Simulation summary

LAK on r2SCAN geometries run on amorphous InGaZnO4 of low density (4.75 g/cm³), O atom (bonded to 2 In and 1 Zn; 3.04 Å from the defect) at interstitial H (charge -1; as H on metal; nearest metals Zn at 1.6 Å, In at 2.5 Å, Zn at 2.7 Å, Zn at 3.0 Å and In at 3.1 Å) (remark: such values missed their lab check; a learned potential made the glass; usually not the lowest form at this charge; includes a lasting rearrangement of the glass) finished: quadrupole coupling C_Q of ¹⁷O = 4.97 MHz
r2SCAN with semicore states run on a-InGaZnO (In:Ga:Zn = 1:3:2), O atom (bonded to 1 In and 2 Ga at 1.84 to 2.35 Å), defect-free, quenched sample 7 (remark: such values missed their lab check; a learned potential made the glass) finished: quadrupole coupling C_Q of ¹⁷O = 5.98 MHz